Task: estimate the result of a mean-field microkinetic model on optB88-vdW//rev-vdW-DF2 (worse than guessing on published processes) for thermal ALD, Ni(iPr-dad)2 → O$_{2}$, Ni on Ni(111) (doses: 10 Pa for 2 s then 100 Pa for 10 s, with 5 s purges, iPr-dad: 1,4-diisopropyl-1,4-diazabutadiene) (remark: this model missed its lab check; the growth of metal is probably false, as such processes give oxides; the model has no sink for the precursor's carbon, so any that stays limits growth; saturation is unsure, as dense layers rebuild the surface; no growth of Ni, with solid NiO favoured; that may be false, as this functional puts deposition too far uphill).
Answer: net growth per cycle (GPC) of Ni at 100 °C 0.00 atoms/nm²

Q: What does HSE06 give for a Si dangling bond (backed by two C and one N) with added NH2 near the interface of nitrided SiO2 on 4H-SiC(11-20) (0.7 Å into the 4H-SiC from interface 2) (remark: one site in one model; the site was built around H, so may be tight; a lower structure may be missing; its depth differs with its charge; not checked against measurements)?
A: The passivation reaction energy (negative if exothermic) exchanging atoms with N2 molecules and H2 molecules (Fermi level at mid-gap of 4H-SiC) is -2.74 eV and the ΔE$_{r}$ of passivation by NH$_{3}$ releasing 1/2 H$_{2}$ (ΔE$_{r}$ < 0 exothermic), E$_{F}$ = midgap of 4H-SiC is -1.63 eV.

Q: What does transition-state theory on rev-vdW-DF2//r2SCAN+rVV10 give for the reaction GaMe3 → GaMe2* + Me* (dissociative adsorption) on bare wurtzite ZnO(10-10) (1.34 nm² cell) (remark: r2SCAN+rVV10 missed its lab check on barriers; a lower path may exist)?
A: The log k (base 10, s⁻¹) referenced to the adsorbed state, T = 100 °C is 6.3, the log k (base 10, s⁻¹) referenced to the adsorbed state, T = 200 °C is 7.6, the log k (base 10, s⁻¹) referenced to the adsorbed state, T = 300 °C is 8.4 and the log k (base 10, s⁻¹) referenced to the adsorbed state, T = 400 °C is 9.0.

Task: estimate the rev-vdW-DF2 result for an ordered monolayer of the carboxylic acid C9H18O2 (R-COOH → RCOO* + ½ H2, R = octyl) on pristine (110) facet of Cu (5.58 molecules per nm², 1 per cell) (remark: not checked against measurements; a thicker slab binds a little more weakly).
Answer: ΔE$_{rxn}$ per molecule (vs uncoated surface + gas, negative if favourable) -1.70 eV and area-normalized reaction energy with respect to the uncoated substrate and the vapor (negative values favorable) -9.5 eV/nm²

Task: estimate the HISS result for a pair made of phosphorus replacing silicon and a silicon vacancy in 4H-SiC (on the hexagonal site of Si and the quasi-cubic site of Si, net spin 2 μB at charge -1 and 1 μB at charge -2) (remark: from an extrapolated curve; such barriers missed their lab check, and real ones can be far lower).
Answer: height of the crossing point above the initial-state minimum in the configuration coordinate diagram, electron capture at q = -1 0.20 eV

Q: What does LAK with a full core hole on r2SCAN geometries give for an O atom (neighbours In at 2.16 Å (which has 6 O), In at 2.17 Å (6 O), In at 2.19 Å (5 O), In at 2.20 Å (5 O); 2.98 Å from the defect) at an O vacancy (charge +2; the missing O was bonded to 2 In and 2 Zn; nearest metals In at 2.3 Å, In at 2.6 Å, Zn at 2.7 Å, Zn at 3.0 Å and Zn at 3.1 Å) in amorphous In-Ga-Zn oxide (In:Ga:Zn = 2:1:3) (1 eV broadening, energy scale calibrated to ZnO's measured peak) (remark: not checked against measurements; a learned potential made the glass)?
A: The O K-edge XAS peak cross-section (1st of 3 peaks) is 1.17 Mb, the O K-edge XANES peak height (absolute cross section, 2nd of 3 peaks) is 0.72 Mb and the photoabsorption cross-section σ at the 3rd of 3 O K-edge peaks is 0.59 Mb.

Q: What does r2SCAN ΔSCF on r2SCAN+rVV10 geometries give for a C atom (bonded to H, O and 2 C) of intact adsorbed iPrOH on fluorinated anatase TiO2(101), with 5.2 terminal F and 5.2 bridging F per nm² (coverage 0.86 per nm²) (remark: its lab check passed, but had no case like this)?
A: The C 1s core ionization energy (relative to the vacuum level of the surface with no adsorbate, calibrated using one experimental peak) is 292.85 eV.

Task: estimate the r2SCAN ΔSCF result for an O atom (neighbours Ga at 1.84 Å (which has 4 O), Ga at 1.86 Å (4 O), Ga at 1.99 Å (4 O); H at 2.28 Å; 2.28 Å from the defect) at an O vacancy holding one H (charge +1; as H on metal; the missing O was bonded to 3 Ga; nearest metals Ga at 1.7 Å, Ga at 1.9 Å, Ga at 2.2 Å, In at 3.2 Å and Ga at 3.7 Å) in amorphous indium-gallium oxide (1:2 In:Ga) (remark: not checked against measurements; a learned potential made the glass; includes a lasting rearrangement of the glass; without the cell's charged background, about 0.2 eV higher per unit of positive charge).
Answer: ΔE$_{B}$(O 1s) with respect to the pristine-film O average 0.56 eV

Q: What does HSE06 give for N on O's site next to W on Hf's site in HfZrO4 (Pc) (polar orthorhombic phase, Hf and Zr in alternate (001) planes, charge 0, spin 1/2, on the O site with 2 Hf and 1 Zr at a mean 2.11 Å, about C1 symmetry, nucleus: O with 1 W at 2.01 Å, 1 Hf at 2.05 Å and 1 Zr at 2.19 Å, 2.01 Å from the atom with the most spin)?
A: The ¹⁷O A-tensor eigenvalue of smallest magnitude is 6.01 MHz, the principal component of A(¹⁷O) with the second-largest magnitude is -7.57 MHz, the principal component of A(¹⁷O) with the largest absolute value is 7.91 MHz and the A$_{iso}$^core(¹⁷O) is 2.17 MHz.

Q: What does r2SCAN give for a pair made of beryllium replacing aluminum and a hydrogen interstitial defect in wurtzite AlN (P6$_{3}$mc, #186) (charge 0, C3v symmetry, local vibrational mode: the only one, mainly a stretch of N-H)?
A: The 1D anharmonic fundamental frequency along this mode is 3411 cm⁻¹, the anharmonic first-overtone frequency is 6704 cm⁻¹, the anharmonic fundamental wavenumber with deuterium substituted for hydrogen is 2506 cm⁻¹, the ν(H)/ν(D) (anharmonic) is 1.361 and the anharmonic frequency shift relative to the harmonic value is -3.5 %.

Q: What does r2SCAN give for a pair made of lanthanum replacing strontium and a titanium vacancy in tetragonal SrTiO$_{3}$ (I4/mcm, #140) (charge -3, atom: Sr with 12 O at 2.52 to 3.05 Å, 3.2 Å from the defect)?
A: The ground-state Bader charge of Sr is 1.62 e and the shift in the QTAIM atomic charge of Sr from its value in the defect-free crystal is -0.01 e.

Q: What does r2SCAN with semicore states give for an O atom (bonded to 1 In and 2 Zn at 1.94 to 2.09 Å) in amorphous InGaZnO_x (In/Ga/Zn molar ratio 1/1/2) (defect-free, quenched sample 7) (remark: such values missed their lab check; a learned potential made the glass; the sign means little, as η is near 1)?
A: The oxygen-17 quadrupolar coupling C_Q is 4.33 MHz.

Task: estimate the r2SCAN ΔSCF result for Ga on Si's site next to interstitial O in zinc-blende SiGe (F-43m) (an ordered alloy, charge -1, atom: O with 1 Si at 1.61 Å and 1 Ge at 1.82 Å, part of the defect) (remark: such values missed their lab check; one k-point can split like atoms by about 0.3 eV).
Answer: O 1s binding energy minus that of interstitial oxygen in charge state 0 -0.38 eV, initial-state contribution to the O 1s core-level shift relative to interstitial O in charge state 0 -0.32 eV and core-hole screening contribution to the O 1s binding-energy shift with respect to the oxygen interstitial with charge 0 -0.06 eV

Task: estimate the ωB97M-V//r2SCAN+rVV10 result for the reaction O-H* + O-ZrBr3* → (O)2ZrBr2* + HBr (later ligand exchange; following O-H* + ZrBr4 → O-ZrBr3* + HBr; the grafted Zr is bonded to two O and one OH of the surface) on hydroxylated monoclinic-phase ZrO$_{2}$ ($\bar{1}$11), bridging OH site density 4.5 per nm² (1.33 nm² cell) (remark: r2SCAN+rVV10 missed its lab check on barriers; may be largely strain; the saddle may be that of another motion).
Answer: E$_{a}$ from an intermediate 2.16 eV, reverse activation energy from an intermediate 1.64 eV and energetic span of the reaction path, desorption included (largest rise from any state to a later one) 2.59 eV

Task: estimate the r2SCAN result for Rh$_{2}$Si (Pnma, #62) (Co2Si-type structure, axes b < a < c, in tension along [001], other stresses relaxed).
Answer: d(Rh–Si) of the most stretched bond at tensile strain ε = 12.5% 2.902 angstrom, d(Rh–Si) of the most stretched bond at tensile strain ε = 15% 3.033 angstrom, d(Rh–Si) of the most stretched bond at tensile strain ε = 17.5% 3.127 angstrom, d(Rh–Si) of the most stretched bond at tensile strain ε = 20% 3.199 angstrom and d(Rh–Si) of the most stretched bond at tensile strain ε = 22.5% 3.263 angstrom

Task: estimate the RPBE on r2SCAN geometries result for Si_Ru in a-Ru$_{72}$B$_{28}$ (mean over sites) (remark: not checked against measurements; a learned potential made the glass; some hops end in hardly any well; other atoms move most in some hops; sites were chosen for an easy hop of the host's atom).
Answer: migration barrier into a neighboring Ru vacancy 0.79 eV

Q: What does DD-RSH-CAM give for ruthenium replacing cerium in fluorite CeO$_{2}$ (remark: less sure for a partly filled d or f shell; r2SCAN misplaces the host's 4f levels)?
A: The ε(+3/+2) − E$_{v}$ is 0.81 eV, the E$_{c}$ − ε(+3/+2) is 4.33 eV, the ε(+2/+1) − E$_{v}$ is 2.21 eV, the E$_{c}$ − ε(+2/+1) is 2.93 eV, the ε(+1/-1) − E$_{v}$ is 2.58 eV and the E$_{c}$ − ε(+1/-1) is 2.56 eV.

Task: estimate the RPBE//r2SCAN+rVV10 result for the removal of one surface atom as SiI3(g) on initially clean Si(100)-p(2×2) with buckled dimers after adsorption of 13.5 I atoms per nm² (1.18 nm² cell) (remark: not checked against measurements; a rebuilt layer, which a real surface needn't reach; an upper bound).
Answer: lowest-energy removal cost among the sites examined, any ligands taken off the surface -0.71 eV

Q: What does rev-vdW-DF2 on r2SCAN+rVV10 geometries give for one H2 molecule in amorphous SnO2 (remark: not checked against measurements; a learned potential made the glass; for the intact gas, which may also react with the glass)?
A: The median over 5 cells of the minimum solution energy (relative to the free gas, negative if bound) is 0.31 eV.

Task: estimate the r2SCAN result for an O atom (bonded to 2 Ga and 1 Zn; 3.49 Å from the defect) at interstitial H (charge +1; as a hydroxyl; nearest metals Zn at 2.4 Å, Zn at 2.5 Å, Ga at 2.6 Å, Zn at 2.7 Å and Ga at 3.0 Å) in amorphous gallium-zinc oxide (2:1 Ga:Zn) (remark: not checked against measurements; a learned potential made the glass; includes a lasting rearrangement of the glass; without the cell's charged background, about 0.2 eV higher per unit of positive charge; with the core hole its sign may differ).
Answer: O 1s binding energy shift in the initial-state approximation, relative to the O mean in the pristine film -0.14 eV and O 1s binding energy shift in the initial-state approximation, relative to the same atom without the defect -0.39 eV

Task: estimate the optB88-vdW//rev-vdW-DF2 result for the SiH$_{2}$I–I bond-breaking step SiH$_{2}$I$_{2}$* → SiH$_{2}$I* + I* on Si-terminated C54-TiSi$_{2}$(111) with 5.9 I nm⁻² preadsorbed (1.36 nm² cell) (remark: the same calculation in rev-vdW-DF2 missed its lab check on clean surfaces' barriers; the surface itself rearranges; the layer has a lower arrangement that the search missed).
Answer: reverse barrier height, E$_{b}$,rev, from products at infinite separation on the surface 1.34 eV

Task: estimate the harmonic transition-state theory on rev-vdW-DF2 result for Cl transfer to the surface (Ta(CH$_{3}$)$_{3}$Cl$_{2}$* → Ta(CH$_{3}$)$_{3}$Cl* + Cl*) on the Al-terminated Al$_{3}$Ta(110) slab with a preadsorbed H layer of 17.2 atoms nm⁻² (1.4 nm² cell) (remark: this method missed its lab check on clean surfaces' barriers; the surface itself rearranges; the layer rearranges into a higher form than its reference, and a lower one may exist; the barrier may be too high, as the path starts above the reactants' lowest state; the search may have missed a lower arrangement of the layer; may include a further rebuilding of the surface; may be too fast, as any rise to the separated fragments isn't counted).
Answer: log10(k$_{1}$/s⁻¹), forward step, T = 200 °C 4.7, log10(k$_{1}$/s⁻¹), forward step, T = 300 °C 6.2 and log10(k$_{1}$/s⁻¹), forward step, T = 400 °C 7.2

Task: estimate the r2SCAN result for a Ga atom (bonded to 4 O; 3.20 Å from the defect) at an O vacancy holding one H (charge +1; as H on metal; the missing O was bonded to 3 Ga; nearest metals Ga at 1.9 Å, Ga at 2.2 Å, Ga at 2.2 Å, Ga at 3.2 Å and Ga at 3.4 Å) in amorphous Ga$_{2}$O$_{3}$ (a-Ga$_{2}$O$_{3}$) (remark: not checked against measurements; a learned potential made the glass; without the cell's charged background, about 0.2 eV higher per unit of positive charge; with the core hole its sign may differ).
Answer: Ga 1s binding energy shift in the initial-state approximation, relative to the Ga mean in the pristine film 0.12 eV and Ga 1s binding energy shift in the initial-state approximation, relative to the same atom without the defect 0.08 eV

Task: estimate the r2SCAN result for Co substituting for Si at the Σ5 (310)[001] symmetric tilt grain boundary in fluorite NiSi2 (substituting on the most open Si site, one solute atom per 0.92 nm²) (remark: not checked against measurements).
Answer: E$_{seg}$ vs. substitutional solute in bulk NiSi$_{2}$ (E$_{seg}$ < 0: segregation favored) -0.03 eV

Task: estimate the HSE06 result for a pair made of niobium replacing hafnium and zirconium replacing hafnium in monoclinic HfO$_{2}$ (charge -1, spin 1, about C1 symmetry, nucleus: O with 3 Hf at 2.12 to 2.23 Å and 1 Nb at 2.22 Å, 2.22 Å from the atom with the most spin).
Answer: isotropic ¹⁷O hyperfine constant A$_{iso}$ 0.50 MHz, ¹⁷O dipolar hyperfine coupling T (A∥ = a$_{iso}$ + 2T) -2.15 MHz, C$_{Q}$(¹⁷O) -0.78 MHz, EFG asymmetry parameter η 0.75, integrated spin magnetization in the atom's Voronoi volume 0.058 electrons and net p-electron spin within the atom's projector augmented-wave sphere 0.010 electrons

Q: What does LDA give for vacancy-compensated Mg-doped Pca2₁ Hf$_{0.25}$Zr$_{0.75}$O$_{2}$, Mg on 3.12% of cation sites and vacancies on 1.56% of O sites (stress-free, one quasi-random Zr24Hf7MgO63 cell, uniform polarization reversal with oxygen crossing the cation planes, through Pbcm) (remark: not checked against measurements)?
A: The activation barrier for ferroelectric switching is 133.8 meV per formula unit, the total energy change on polarization reversal with the dopant configuration frozen is 0.1 meV per formula unit and the P$_{sp}$ (half the switching charge along c) is 65.8 μC cm⁻².

Q: What does B3LYP-D4/C-PCM give for the seventh intermediate in the aqueous cleavage of the Si-N bond of SiF2-NH in the ring SiF2NH(SiH2NH)2 (a cluster model of silicon nitride) by water (helped by H3PO4) (3 further explicit waters, etchant at 1 mol/L, associative path; at this point: adduct)?
A: The internuclear distance of the scissile Si–N bond to the leaving group is 1.867 angstrom, the length of the new Si-O bond is 1.659 angstrom and the ∠(new ligand–central atom–leaving group) is 117 degrees.

Task: estimate the HSE06-D3(BJ)//r2SCAN+rVV10 result for the etch step *AsH2 + *AsH → *As + AsH3(g) (AsH3 forming from AsH2 and a neighbouring AsH; once the site has reacted with 3 HCl) on bare (110) surface of In$_{0.5}$Ga$_{0.5}$As (1.46 nm² cell) (remark: not checked against measurements; a higher saddle may lie on the way; the alloy is an ordered stand-in; the initial surface may have a lower form; the saddle covers only a later part of the step).
Answer: energy barrier 1.46 eV

Task: estimate the harmonic transition-state theory on RPBE//rev-vdW-DF2 result for the reaction Al(CH3CH(CH2)CH3)3* → Al(CH3CH(CH2)CH3)2* + CH3CH(CH2)CH3* on Al-terminated θ-CuAl2(001) precovered with 1.6 dmap per nm² (1.83 nm² cell, dmap: 1-dimethylamino-2-propoxide) (remark: the surface itself rearranges; the layer rearranges into a higher form than its reference, and a lower one may exist; may be too fast, as any rise to the separated fragments isn't counted).
Answer: log10 of the unblocked reaction probability per gas-surface encounter at 300 °C (no blocking by the layer) -26.1

Q: What does RPBE ΔSCF on r2SCAN+rVV10 geometries give for an S atom (bonded to H and C, and to 2 W of the surface) of intact adsorbed BuSH on pristine tungsten (110) substrate (coverage 0.88 per nm²) (remark: not checked against measurements; at best metastable, as a reacted form is lower)?
A: The core-level S 2p3/2 binding-energy shift (relative to S bonded to H and C in gaseous BuSH, after adding the adsorbate-free surface's work function) is -0.27 eV.

Q: What does r2SCAN give for V_O + Cl near the interface of a-HfO$_{2}$ on a-SiO$_{2}$ (1.2 Å into the amorphous HfO2 from interface 1) (remark: one site in one model; includes a wider rearrangement of the stack; not checked against measurements)?
A: The E$_{b}$(Cl) at constant q = +1 (vs. free Cl atom, E$_{b}$ > 0 means bound) is 5.05 eV.

Q: What does RPBE//r2SCAN+rVV10 give for the reaction Y* + 2 Zn(CH3)2(g) → [2 Zn in Y's place, with 1 CH3 adsorbed]* + Y(CH3)3(g) at a top Y atom (originally bonded to 5 O) on bare bixbyite Y2O3(111) (1.94 nm² cell) (remark: not checked against measurements)?
A: The reaction energy ΔE of the surface conversion is 5.22 eV.